Calculated properties

compound	symmetry	system	functional	remark	result
bare Cu(110)	-	surface Cu atom (bonded to H and 11 Cu; 1.0 Å below the adsorbate-free surface's top heavy atom) beside the adsorbed product of the step N2H4 → NHNH2* + H* (N2H4 dissociates at a bond to H), coverage 0.93 per nm²	r2SCAN on r2SCAN+rVV10 geometries	the product may have lower forms	Bader charge on Cu in the ground state 0.08 e; Bader charge on Cu in the core-hole state, including the charge of the hole 0.60 e
amorphous oxide with a metal composition of In:Ga:Zn = 10:1:1	-	In atom (bonded to 5 O; 2.89 Å from the defect) at interstitial H (charge -1; as H on metal; nearest metals Ga at 1.6 Å, In at 2.9 Å, In at 3.1 Å, Zn at 3.2 Å and In at 3.3 Å)	r2SCAN meta-GGA	not checked against measurements; a learned potential made the glass; the structure isn't a minimum in HSE06; usually not the lowest form at this charge; without the cell's charged background, about 0.2 eV higher per unit of positive charge; with the core hole its sign may differ	ΔEB(In 1s, initial state) with respect to the pristine-film In average 0.47 eV; In 1s binding energy shift without final-state effects, relative to the same atom in the absence of the defect 0.02 eV
Si2CN4	Aea2, #41	Cd_Si	DD-RSH-CAM	a further charge may be stable	most positive thermodynamically stable charge state 4 e
amorphous Ga-Zn mixed oxide with a molar Ga-to-Zn ratio of 2:1	-	O atom (bonded to 3 Ga and 1 Zn; 3.37 Å from the defect) at interstitial H (charge -1; as a hydroxyl; nearest metals Ga at 2.4 Å, Ga at 2.4 Å, Ga at 2.7 Å, Zn at 2.8 Å and Ga at 3.1 Å)	r2SCAN meta-GGA	not checked against measurements; a learned potential made the glass; metals trap two of the electrons; includes a lasting rearrangement of the glass; without the cell's charged background, about 0.2 eV higher per unit of positive charge; with the core hole its sign may differ	ΔEB(O 1s, initial state) with respect to the pristine-film O average 0.60 eV; O 1s binding energy shift without final-state effects, relative to the same atom in the absence of the defect 0.28 eV
diffusion of the N self-interstitial along the Σ13 (31-40) twin boundary in WC-type TaN	-	-	DFT (PBEsol)	not checked against measurements	defect formation energy at the boundary minus that of the same defect in bulk TaN -5.16 eV
Pd2Si	P-62m, #189	Ca_Si, energetically preferred site among the inequivalent ones	r2SCAN meta-GGA	not checked against measurements	heat of solution of calcium (references: bulk Ca and bulk Si) 0.77 eV
the reaction Co(acac)3* → Co(CH3C(O)CHC(CH2)O)(acac)2* + H* on Si-terminated CoSi2(111) precovered with 6.1 H per nm²	-	1.49 nm² cell, acac: acetylacetonate	harmonic transition-state theory on optB88-vdW//rev-vdW-DF2	the same calculation in rev-vdW-DF2 missed its lab check on clean surfaces' barriers; any barrier to entering the layer is left out; may be too fast, as any rise to the separated fragments isn't counted	base-10 logarithm of the reaction probability per incident gas molecule at 300 °C, if not blocked by the layer -4.9
bare Ta(110)	-	Si atom (in C6H14NSi; bonded to N, and to 4 Ta of the surface) of reacted SiH3(NiPr2) (split into C6H14NSi (on Ta) and 3 × H (on Ta)), coverage 0.81 per nm²	RPBE ΔSCF on r2SCAN+rVV10 geometries	its lab check passed, but had no case like this; other products may be lower	Si 2p3/2 core-level binding energy (CLBE, Fermi-level reference, aligned to one measured peak) 98.61 eV
amorphous In-Ga oxide (In:Ga = 1:1)	-	O atom (bonded to 1 In and 2 Ga; 3.36 Å from the defect) at an O vacancy holding one H (charge +1; as H on metal; the missing O was bonded to 3 In and 1 Ga; nearest metals In at 2.5 Å, In at 2.5 Å, In at 2.7 Å, Ga at 2.7 Å and In at 3.0 Å)	r2SCAN meta-GGA	such values missed their lab check; a learned potential made the glass; includes a lasting rearrangement of the glass	¹⁷O quadrupolar coupling constant C_Q 4.72 MHz; ηQ 0.38
atomic F on the Al-terminated γ-TiAl(110) surface	-	indices of the four-atom cell, the most weakly bound atom of an adsorbed layer of 10.2 F atoms/nm² (7 per cell), with the others left on the surface, most stable site	rev-vdW-DF2	-	height h of F above the top atoms of the bare surface 1.61 Å; nearest F–Al separation 1.82 Å; distance between F and its nearest F neighbour in the adsorbed layer 2.75 Å; partial charge on F from Bader analysis -0.94 e
GaN	P63mc	F on N's site at the threading edge (a-type) dislocation, Burgers vector 1/3⟨11-20⟩, line along [0001], glide plane (1-100), core structure: 5/7 ring, one defect per 10.4 Å of line	dielectric-dependent r2SCAN hybrid on r2SCAN geometries	the same calculation in r2SCAN missed its lab check in Si	binding energy of the defect to the dislocation, positive for attraction, Fermi level 51% of the way from VBM to CBM, charge state 0 at the core vs +2 in the bulk 2.85 eV
clean Ru(0001)	-	band of the bend of CH bonded to two C and Ru (mixed with the C-C stretch of CH bonded to two C and Ru; the highest in wavenumber of 6 such; 2 modes per cell) at the reacting site before the step C5H5* → C5H4* + H* (earlier: Cp is adsorbed alone), simulation cell of 1.0 nm²	r2SCAN+rVV10	-	portion of the band attributable to the stated motion 51 %
gas-phase oxidative addition NbCp(CO)3 + Si2H6 → Nb(SiH3)2Cp(CO)3	-	-	PBE0-D3(BJ)//ωB97X-D3(BJ)	the same calculation in ωB97M-V missed its lab check on transition metals' reaction enthalpies	enthalpy of reaction at 298 K -136.0 kJ/mol
single interstitial Ca atom in a-Zn2SiO4	-	midgap Fermi level	DD-PBE0 on r2SCAN geometries	not checked against measurements; a learned potential made the glass	ground-state charge state 2 e
MoP	P-6m2, #187	interstitial N (N_i) diffusion, slowest direction, parallel to [001]	r2SCAN+rVV10 + harmonic transition-state theory on rescaled r2SCAN geometries and vibrations	not checked against measurements; most of the impurity would be trapped at vacancies, so a measured diffusivity would be lower	log10 of the diffusion coefficient in m²/s at 100 °C -38.6; log10 of the diffusion coefficient in m²/s at 400 °C -23.9; log10 of the diffusion coefficient in m²/s at 800 °C -17.2; activation energy for diffusion from the Arrhenius slope at 400 °C 2.43 eV; common logarithm of the diffusion frequency factor D₀ in m²/s at 400 °C -5.7
amorphous In-Ga oxide (In:Ga = 2:1)	-	Ga atom (with a share of the trapped electrons; neighbours O at 1.88, 1.91 and 1.92 Å; nearest metal In at 2.65 Å; 3.42 Å from the defect) at interstitial H (charge -1; as a hydroxyl; nearest metals In at 2.4 Å, Ga at 2.4 Å, In at 2.6 Å, In at 2.6 Å and In at 3.1 Å)	LAK on r2SCAN geometries	such values missed their lab check; a learned potential made the glass; metals trap two of the electrons, and in HSE06 such forms are almost never as stable as charge +1; includes a lasting rearrangement of the glass	⁷¹Ga C_Q -19.4 MHz; ηQ 0.13
AlH2I on the Al/Cu-terminated (101) facet of the θ phase of CuAl2	-	-	RPBE//rev-vdW-DF2	the same calculation in rev-vdW-DF2 missed its lab check	adsorption energy ΔE_ads (exothermic negative) -1.09 eV; E_form (ref. Al(s), HI(g), H2(g)) -1.21 eV
AlH3(N(CH3)3) adsorbed on RhAl(110) terminated by both Al and Rh, precovered with 3.0 CH2CHCH2 per square nanometre	-	A = 1.01 nm²	r2SCAN+rVV10//rev-vdW-DF2	the same calculation in rev-vdW-DF2 missed its lab check on clean surfaces	adsorption energy ΔE_ads (exothermic negative) -2.76 eV
otherwise Cl-terminated Ge(001)-(2×1)	-	reaction GeCl4(g) → GeCl3* + Cl* (dissociative adsorption) at the two atoms of one dimer (bare Ge and bare Ge), surface supercell of 2.56 nm²	transition-state theory on HSE06-D3(BJ)//r2SCAN+rVV10	r2SCAN+rVV10 missed its lab check on barriers	log10 of the reaction rate per free site in s⁻¹ from the gas at 1 Torr and 300 °C 2.7; log10 of the reaction rate per free site in s⁻¹ from the gas at 1 Torr and 400 °C 2.5; log10 of the reaction rate per free site in s⁻¹ from the gas at 1 Torr and 500 °C 2.4; log10 of the surface reaction rate constant in s⁻¹, starting from the adsorbed state, at 300 °C 7.3; log10 of the surface reaction rate constant in s⁻¹, starting from the adsorbed state, at 400 °C 8.1; log10 of the surface reaction rate constant in s⁻¹, starting from the adsorbed state, at 500 °C 8.6
8-formula-unit CaTiO3 perovskite supercell with 6 Ba substituted for Ca and 6 Zr for Ti	-	stress-free P1 structure, one SQS configuration, axes of the pseudocubic cell with a ≤ b ≤ c	DFT-LDA	not checked against measurements	length of lattice vector a 4.052 Å; b-axis lattice constant 4.059 Å; unit-cell edge length c 4.090 Å; formula unit volume Vfu 67.29 Å3
zinc-blende SiC	-	B_Si–B_C center, 3C structure, spin-1/2 center with net charge +1 and roughly Cs symmetry	HSE06 hybrid DFT	probably depends on the cell's size	N↑ − N↓ summed over all B atoms 0.28 electrons; N↑ − N↓ summed over all C atoms 0.56 electrons; N↑ − N↓ summed over all Si atoms 0.16 electrons
NbAl3	I4/mmm, #139	D0₂₂ structure, uniaxial strain normal to (100), lateral dimensions fixed	r2SCAN meta-GGA	not checked against measurements; in r2SCAN an instability sets in before the peak	ideal strength with lateral strains fixed at zero (first peak in true stress) 32.1 GPa; critical engineering strain εc at peak tensile stress 24 %; ideal strength σ_max normalised to the longitudinal elastic modulus 0.121
α-cristobalite SiO2(101) with 4.9 single silanols per nm²	-	Zr atom (bonded to 4 O, and to O of the surface) of intact adsorbed Zr(OiPr)4, coverage 0.61 per nm²	r2SCAN ΔSCF on r2SCAN+rVV10 geometries	not checked against measurements; at best metastable, as a reacted form is lower; less sure for a transition metal in a compound	core-level Zr 3d5/2 binding-energy shift (relative to Zr bonded to 4 O in gaseous Zr(OiPr)4) -0.01 eV; initial-state part of the Zr 3d5/2 shift (relative to Zr bonded to 4 O in gaseous Zr(OiPr)4) 0.61 eV; final-state (screening) part of the Zr 3d5/2 shift (relative to Zr bonded to 4 O in gaseous Zr(OiPr)4) -0.62 eV
rutile SnO2, clean (110) surface	-	ordered monolayer of the phosphonic acid C11H25O3P (R-PO(OH)2 → RPO3H* + H*, R = undecyl, H* on a surface anion), 1-molecule cell, 2.33 molecules/nm²	r2SCAN+rVV10 on rev-vdW-DF2 geometries	this kind of calculation missed its lab check; sensitive to the slab's thickness; such changes were mostly too negative; protons moved, so the layer isn't quite the equation's product	ΔWF upon coating (vacuum-level offset, band bending not included) -1.24 eV
hexagonal La2O3	P-3m1, #164	H_i–Si_La center, charge +2, C1 but nearly Cs symmetry, atom: the defect's H, with 1 O and 3 La as neighbours	r2SCAN meta-GGA	may depend on the cell's size and k-points	on-site force constant along the stiffest axis (all other atoms fixed) 44.3 eV/Å²; middle eigenvalue of the on-site force-constant matrix with all other atoms held fixed 2.52 eV/Å²; on-site force constant along the softest direction (all other atoms fixed) 1.54 eV/Å²; harmonic zero-point energy difference (H minus D) 87 meV
monoclinic HfO2	P21/c	technetium replacing hafnium, charge -2, spin 1/2, about C1 symmetry, nucleus: Tc with 6 O at 2.07 to 2.33 Å, part of the defect and with the most spin	HSE06 hybrid DFT	not checked against measurements; the sign means little, as η is near 1	e²qQ/h of ⁹⁹Tc 24.9 MHz; quadrupolar asymmetry parameter ηQ 0.95
sapphire (Al2O3)	-	Ta_i, total magnetization (μB): 2 for q = -1, 1 for q = -2, metastable minimum for q = -2	DD-r2SCAN	one charge is never the lowest (negative U); the spin is unsure; such values missed their lab check	E_rel (q = -1, from the q = -2 geometry) 1.18 eV; Huang–Rhys factor in charge state -1, starting from the geometry of charge state -2 20; effective phonon energy ħΩ in charge state -1, along the -1/-2 configuration coordinate 48 meV; E_rel (q = -2, from the q = -1 geometry) 1.16 eV; Huang–Rhys factor in charge state -2, starting from the geometry of charge state -1 19; effective phonon energy ħΩ in charge state -2, along the -1/-2 configuration coordinate 48 meV
single N atom inserted into amorphous Ru72B28	-	in one cell, at the highest saddle of the easiest endless path, with nearby atoms Ru 1.90, Ru 1.92, Ru 2.00, Ru 2.03, B 2.05 Å away	r2SCAN meta-GGA	a learned potential made the glass	partial charge on nitrogen from Bader analysis -1.00 e; estimated partial volume per N atom 7.1 Å3; largest displacement of any host atom (here B) 0.78 Å
fluorinated β-Ga2O3(010), with 11.6 F per nm²	-	ligand transfer F* + BCl3 → Cl* + BFCl2, which hands Cl to a top Ga atom (originally bonded to 3 F and 2 O), 1.37 nm² cell	rev-vdW-DF2//r2SCAN+rVV10	r2SCAN+rVV10 missed its lab check on barriers; no saddle was found; the ligand ends on another atom; the surface is metastable, as it has a lower form	activation energy Ea, referenced to the adsorbed state 0.37 eV
diamond cubic Si	Fd-3m, #227	Te_Si–Se_Si center, charge +1, spin 1/2, about C3v symmetry, nucleus: Si with 3 Si at 2.33 to 2.34 Å and 1 Se at 2.41 Å, with the most spin, mean of 3 alike	DD-PBE0 on HSE06 geometries	probably depends on the cell's size; sensitive to the k-mesh; the isotropic part lacks core polarization	isotropic HFCC of ²⁹Si -17.3 MHz; axial component b of the ²⁹Si hyperfine tensor (A∥ = a + 2b) -10.0 MHz
Ge-substituted GaSb (F-43m, Sb-site dopant fraction 6.25%, dopant concentration 1.1×10²¹ cm⁻³)	-	ordered doping with neutral centers, lattice parameters constrained to undoped r2SCAN+rVV10 values, excluding spin-orbit coupling	HSE06 on r2SCAN geometries	not checked against measurements	root-mean-square matrix element for hole scattering by dopants, multiplied by the cell volume, at wavevector transfer 0.73 Å⁻¹ and 0.32 eV from the band edge 39 eV Å³
C2H2 on Al/Co-terminated CoAl(110) in the presence of preadsorbed Al(CH3) (7.7 × 10¹⁴ cm⁻²)	-	A = 0.91 nm²	rev-vdW-DF2	this method missed its lab check on clean surfaces	adsorption energy ΔE_ads (exothermic negative) -1.73 eV; change in adsorption energy relative to the clean surface (positive = weaker binding) 1.33 eV